Crystal; Case; Functional; Effective coordination number around Ga; Average length of bonds to Ga [angstrom]; Effective coordination number around Sn; Average length of bonds to Sn [angstrom]; Effective coordination number around Be; Average length of bonds to Be [angstrom]
layered hexagonal (held flat) GaN with Be on 12.5% of the cation sites and Sn on 12.5% of the cation sites; stress-free, one quasi-random Ga36Be6Sn6N48 cell; r2SCAN+rVV10; 3.4; 1.928; 4.1; 2.054; 3.0; 1.754